Simulation summary

Compound & Symmetry & Method & Mean electron mass [m_e] \\
\hline
NdSmGeBr2 & P3m1 & r2SCAN+rVV10 & 0.29 \\